Calculated properties

Task: estimate the r2SCAN+U result for FePdF6 (space group R-3).
Answer: CBM effective mass 1.70 m_0